Calculated properties

We ran MACE-MPA-0 (machine-learned potential) on TaRuAu (I4mm) and found that its second-order elastic constant C$_{44}$ is 88.20 GPa and its Voigt-Reuss-Hill Poisson ratio ν$_{VRH}$ is 0.339.
When BaAuZnGa$_{2}$ (I$\bar{4}$m2) is calculated with PET-OMat-S (machine-learned potential), the second-order elastic constant C$_{44}$ is 19.73 GPa, the Voigt-Reuss-Hill Poisson ratio ν$_{VRH}$ is 0.368, the speed of sound (longitudinal, polycrystalline) is 2.940 km/s, the S-wave velocity of the polycrystalline material is 1.345 km/s and the elastic Debye temperature θ$_{D}$ is 157.9 K.
When BeCd$_{2}$SeTe$_{2}$ (I$\bar{4}$m2) is calculated with PET-OMat-S (machine-learned potential), the second-order elastic constant C$_{44}$ is 25.81 GPa, the Voigt-Reuss-Hill Poisson ratio ν$_{VRH}$ is 0.306, the speed of sound (longitudinal, polycrystalline) is 3.624 km/s, the S-wave velocity of the polycrystalline material is 1.915 km/s and the elastic Debye temperature θ$_{D}$ is 206.7 K.
When La4In2O (I4/mmm) is calculated with MACE-MPA-0 (machine-learned potential), the second-order elastic constant C$_{44}$ is 13.47 GPa, the Voigt-Reuss-Hill Poisson ratio ν$_{VRH}$ is 0.322, the speed of sound (longitudinal, polycrystalline) is 3.511 km/s, the S-wave velocity of the polycrystalline material is 1.800 km/s and the elastic Debye temperature θ$_{D}$ is 194.3 K.
We ran SevenNet-l3i5 (machine-learned potential) on Co2NiAl4 (R3m) and found that its second-order elastic constant C$_{44}$ is 48.48 GPa, its Voigt-Reuss-Hill Poisson ratio ν$_{VRH}$ is 0.364, its speed of sound (longitudinal, polycrystalline) is 6.297 km/s, its S-wave velocity of the polycrystalline material is 2.910 km/s and its elastic Debye temperature θ$_{D}$ is 412.6 K.
When Ag$_{8}$Al (I4/mmm) is calculated with MACE-MPA-0 (machine-learned potential), the second-order elastic constant C$_{44}$ is 40.51 GPa, the maximum phonon frequency at Γ (simulation cell) is 167.4 1/cm, the Voigt-Reuss-Hill Poisson ratio ν$_{VRH}$ is 0.364, the speed of sound (longitudinal, polycrystalline) is 3.513 km/s, the S-wave velocity of the polycrystalline material is 1.626 km/s and the elastic Debye temperature θ$_{D}$ is 209.3 K.
When V5Rh4Pd (P4/mmm) is calculated with PET-OMAD-S (machine-learned potential), the second-order elastic constant C$_{44}$ is 119.0 GPa and the Voigt-Reuss-Hill Poisson ratio ν$_{VRH}$ is 0.310.
We ran MEAM (force field) on MnFe$_{3}$ (I4/mmm) and found that its second-order elastic constant C$_{44}$ is 69.25 GPa, its Voigt-Reuss-Hill Poisson ratio ν$_{VRH}$ is 0.370, its speed of sound (longitudinal, polycrystalline) is 5.258 km/s, its S-wave velocity of the polycrystalline material is 2.386 km/s and its elastic Debye temperature θ$_{D}$ is 350.5 K.
When MoFePtNi (I$\bar{4}$m2) is calculated with MACE-MPA-0 (machine-learned potential), the second-order elastic constant C$_{44}$ is 137.5 GPa and the Voigt-Reuss-Hill Poisson ratio ν$_{VRH}$ is 0.309.
We ran EAM (force field) on FeCoPt$_{4}$Ni$_{4}$ (P4mm) (remark: doubtful: it relaxed to a cell whose proportions differ from the given one's by over 8%) and found that its second-order elastic constant C$_{44}$ is 103.0 GPa, its Voigt-Reuss-Hill Poisson ratio ν$_{VRH}$ is 0.383, its speed of sound (longitudinal, polycrystalline) is 4.224 km/s, its S-wave velocity of the polycrystalline material is 1.837 km/s and its elastic Debye temperature θ$_{D}$ is 268.4 K.
We ran PET-OMat-S+D3(BJ) (machine-learned potential) on RbSrSb (P4/nmm) and found that its second-order elastic constant C$_{44}$ is 5.17 GPa, its Voigt-Reuss-Hill Poisson ratio ν$_{VRH}$ is 0.298, its speed of sound (longitudinal, polycrystalline) is 2.712 km/s, its S-wave velocity of the polycrystalline material is 1.453 km/s and its elastic Debye temperature θ$_{D}$ is 136.6 K.
We ran PET-OMAD-S (machine-learned potential) on In$_{5}$Te$_{2}$SeS$_{2}$ (R$\bar{3}$m) and found that its second-order elastic constant C$_{44}$ is 22.18 GPa, its Voigt-Reuss-Hill Poisson ratio ν$_{VRH}$ is 0.345, its speed of sound (longitudinal, polycrystalline) is 3.449 km/s, its S-wave velocity of the polycrystalline material is 1.677 km/s and its elastic Debye temperature θ$_{D}$ is 191.4 K.
When Hg$_{2}$Zn$_{3}$S$_{4}$Se (I$\bar{4}$m2) is calculated with Stillinger-Weber (force field), the second-order elastic constant C$_{44}$ is 28.07 GPa, the Voigt-Reuss-Hill Poisson ratio ν$_{VRH}$ is 0.347, the speed of sound (longitudinal, polycrystalline) is 4.369 km/s, the S-wave velocity of the polycrystalline material is 2.115 km/s and the elastic Debye temperature θ$_{D}$ is 250.5 K.
We ran EAM (force field) on NiCuAl$_{3}$ (P3m1) and found that its second-order elastic constant C$_{44}$ is 18.32 GPa and its Voigt-Reuss-Hill Poisson ratio ν$_{VRH}$ is 0.441.
When Nb$_{6}$C$_{5}$N (P$\bar{3}$1m) is calculated with PET-OMat-S (machine-learned potential), the second-order elastic constant C$_{44}$ is 97.44 GPa, the Voigt-Reuss-Hill Poisson ratio ν$_{VRH}$ is 0.295, the speed of sound (longitudinal, polycrystalline) is 7.749 km/s, the S-wave velocity of the polycrystalline material is 4.178 km/s and the elastic Debye temperature θ$_{D}$ is 618.7 K.
When tetragonal BInNiRh2 (P4/mmm) is calculated with HSE03, the second-order elastic constant C$_{44}$ is 70.22 GPa, the Voigt-Reuss-Hill Poisson ratio ν$_{VRH}$ is 0.302, the speed of sound (longitudinal, polycrystalline) is 5.771 km/s, the S-wave velocity of the polycrystalline material is 3.074 km/s and the elastic Debye temperature θ$_{D}$ is 434.5 K.
We ran MACE-MPA-0 (machine-learned potential) on YPt5Al2 (I4/mmm) and found that its second-order elastic constant C$_{44}$ is 80.41 GPa, its Voigt-Reuss-Hill Poisson ratio ν$_{VRH}$ is 0.333, its speed of sound (longitudinal, polycrystalline) is 4.354 km/s, its S-wave velocity of the polycrystalline material is 2.179 km/s and its elastic Debye temperature θ$_{D}$ is 288.7 K.
When La$_{2}$Pd$_{6}$P (R$\bar{3}$m) is calculated with MACE-MPA-0 (machine-learned potential), the second-order elastic constant C$_{44}$ is 26.70 GPa, the Voigt-Reuss-Hill Poisson ratio ν$_{VRH}$ is 0.384, the speed of sound (longitudinal, polycrystalline) is 4.030 km/s, the S-wave velocity of the polycrystalline material is 1.750 km/s and the elastic Debye temperature θ$_{D}$ is 221.3 K.
In experiments on GaN (P63mc), the Poisson's ratio is 0.183 (298 K). When gallium mononitride (P$\bar{6}$m2) is calculated with r2SCAN+rVV10, the second-order elastic constant C$_{44}$ is 21.18 GPa and the Voigt-Reuss-Hill Poisson ratio ν$_{VRH}$ is 0.292.
When Ni12AlSi3 (P4/mmm) is calculated with SevenNet-l3i5 (machine-learned potential), the second-order elastic constant C$_{44}$ is 104.9 GPa and the Voigt-Reuss-Hill Poisson ratio ν$_{VRH}$ is 0.332.
We ran PET-OMat-S+D3(BJ) (machine-learned potential) on Sn$_{2}$PtS$_{6}$ (R$\bar{3}$) (remark: doubtful: it relaxed to a cell whose proportions differ from the given one's by over 8%) and found that its second-order elastic constant C$_{44}$ is 14.89 GPa and its Voigt-Reuss-Hill Poisson ratio ν$_{VRH}$ is 0.227.
We ran PET-OMat-S (machine-learned potential) on CsKNa$_{2}$SeTe (P4mm) and found that its second-order elastic constant C$_{44}$ is 7.89 GPa, its mixing enthalpy with respect to P4mm K$_{2}$Na$_{2}$SeTe and P4mm Cs$_{2}$Na$_{2}$SeTe is 7.384 meV atom⁻¹, its Voigt-Reuss-Hill Poisson ratio ν$_{VRH}$ is 0.271, its speed of sound (longitudinal, polycrystalline) is 2.837 km/s, its S-wave velocity of the polycrystalline material is 1.591 km/s and its elastic Debye temperature θ$_{D}$ is 160.1 K.
When Cu$_{2}$BiO$_{4}$ (I4$_{1}$/a) is calculated with SevenNet-0 (machine-learned potential), the second-order elastic constant C$_{44}$ is 38.62 GPa, the Voigt-Reuss-Hill Poisson ratio ν$_{VRH}$ is 0.365, the speed of sound (longitudinal, polycrystalline) is 4.815 km/s, the S-wave velocity of the polycrystalline material is 2.218 km/s and the elastic Debye temperature θ$_{D}$ is 325.6 K.
When FeCo$_{2}$Ni$_{2}$ (R$\bar{3}$m) is calculated with SevenNet-l3i5 (machine-learned potential), the second-order elastic constant C$_{44}$ is 73.69 GPa, the Voigt-Reuss-Hill Poisson ratio ν$_{VRH}$ is 0.288, the speed of sound (longitudinal, polycrystalline) is 5.550 km/s, the S-wave velocity of the polycrystalline material is 3.030 km/s and the elastic Debye temperature θ$_{D}$ is 451.8 K.
We ran PET-OMAD-S+D3(BJ) (machine-learned potential) on Ag$_{2}$HgGeTe$_{4}$ (I$\bar{4}$2m) and found that its second-order elastic constant C$_{44}$ is 20.75 GPa, its Voigt-Reuss-Hill Poisson ratio ν$_{VRH}$ is 0.378, its speed of sound (longitudinal, polycrystalline) is 3.164 km/s, its S-wave velocity of the polycrystalline material is 1.400 km/s and its elastic Debye temperature θ$_{D}$ is 150.9 K.
When Sb4TeSe3Br4 (P3m1) is calculated with HSE06+D3, the second-order elastic constant C$_{44}$ is 5.73 GPa, the mixing enthalpy with respect to P3m1 SbTeBr and P3m1 SbSeBr is 0.784 meV atom⁻¹ and the Voigt-Reuss-Hill Poisson ratio ν$_{VRH}$ is 0.270.
We ran PET-MAD-S 1.6 (machine-learned potential) on Ti2NbSi2 (P4/mbm) and found that its second-order elastic constant C$_{44}$ is 106.4 GPa, its Voigt-Reuss-Hill Poisson ratio ν$_{VRH}$ is 0.215, its speed of sound (longitudinal, polycrystalline) is 7.271 km/s, its S-wave velocity of the polycrystalline material is 4.383 km/s and its elastic Debye temperature θ$_{D}$ is 580.9 K.
When PtPdTe3S (P3m1) is calculated with rVV10, the second-order elastic constant C$_{44}$ is 19.31 GPa and the Voigt-Reuss-Hill Poisson ratio ν$_{VRH}$ is 0.313.
When half-Heusler MnIrSn is calculated with DFT (r2SCAN), the second-order elastic constant C$_{44}$ is 32.43 GPa, the largest on-site spin moment is 4.071 Bohr magnetons, the Voigt-Reuss-Hill Poisson ratio ν$_{VRH}$ is 0.383, the speed of sound (longitudinal, polycrystalline) is 4.075 km/s, the S-wave velocity of the polycrystalline material is 1.777 km/s and the elastic Debye temperature θ$_{D}$ is 222.3 K.
When TiRuAgAl (I-4m2) is calculated with DFT (PBEsol), the second-order elastic constant C$_{44}$ is 68.73 GPa.
When Pb3SnS3Se (R3m) is calculated with PET-OMAD-S (machine-learned potential), the second-order elastic constant C$_{44}$ is 45.33 GPa, the Voigt-Reuss-Hill Poisson ratio ν$_{VRH}$ is 0.300, the speed of sound (longitudinal, polycrystalline) is 3.403 km/s, the S-wave velocity of the polycrystalline material is 1.820 km/s and the elastic Debye temperature θ$_{D}$ is 204.7 K.
We ran PET-OMat-S (machine-learned potential) on NiCu$_{2}$Zn$_{3}$ (P$\bar{3}$m1) and found that its second-order elastic constant C$_{44}$ is 31.31 GPa, its Voigt-Reuss-Hill Poisson ratio ν$_{VRH}$ is 0.382, its speed of sound (longitudinal, polycrystalline) is 4.439 km/s, its S-wave velocity of the polycrystalline material is 1.939 km/s and its elastic Debye temperature θ$_{D}$ is 279.9 K.